Calculated properties

* KAl₂NbO₆(001) surface (C2/c), 11.3 Å film: HISS+SOC theoretical smallest direct gap 4.630 eV